hybrid DFT (HSE06) gives Fe6Ge2P(10-10) (P-62m) (16.4-Å-thick slab) a calculated band-gap energy of 0.00 eV. HISS predicts that NiSrF6 (R-3m) has a calculated band-gap energy of 4.95 eV.